First-principles data

Crystal & Space group & System & Theory & Distance between nitrogen and its closest atom in the bulk, charge 0 [angstrom] & Löwdin atomic charge on N in the bulk (q = 0) [e] & Relaxation volume in the bulk, charge state 0 [Å³] \\
\hline
cubic GaAs & F-43m, no. 216 & substitutional N on the As site at a perfect screw dislocation, Burgers vector 1/2⟨110⟩, line along ⟨110⟩, core structure: glide set, reconstructed with a double period, one defect per 16.0 Å of line & r2SCAN & 2.07 & -0.71 & -29.3 \\